First-principles data

- tetragonal CsRbNa$_2$S$_2$ (No. 99): PET-OMAD-S+D3(BJ) (machine-learned potential) bulk modulus B 27 GPa
- rhombohedral NaBiSeTe (No. 160): PET-MAD-S 1.6 (machine-learned potential) bulk modulus B 32 GPa
- tetragonal Al$_3$PAs$_2$ (No. 119): SG4 bulk modulus B 79 GPa
- BaSrHf2O6 (R3, #146): DFT (PBEsol) bulk modulus B 117 GPa
- monoclinic Zr$_4$Ti$_2$AgIn (No. 6): SevenNet-l3i5 (machine-learned potential) bulk modulus B 96 GPa
- cubic LiTiPtGa (No. 216): MACE-MPA-0 (machine-learned potential) bulk modulus B 149 GPa
- hexagonal Zr$_4$GaZnC$_2$ (No. 187): DFT (PBEsol) bulk modulus B 125 GPa
- B5N2P2As (Imm2): MACE-MPA-0 (machine-learned potential) (remark: doubtful: it relaxed to a cell whose proportions differ from the given one's by over 8%) bulk modulus B 217 GPa